r²SCAN+rVV10 predicts that CsNaTiTe$_{3}$ (C2/c) has a ΔH$_{f}$ of -1.04 eV per atom.
r²SCAN+rVV10 predicts that C9H20N2O4 (P21) has a ΔH$_{f}$ of -0.44 eV per atom.